DFT results

Formula	Case	Method	e²qQ/h for ¹⁷O [MHz]	Voronoi spin population of the atom [electrons]
monoclinic zirconium dioxide	N in an interstitial position (N$_{\mathrm{i}}$), charge +2, spin 1/2, about C1 symmetry, nucleus: O with 4 Zr at 2.10 to 2.27 Å, 2.46 Å from the atom with the most spin	r²SCAN on HSE06 geometries	-1.06	0.020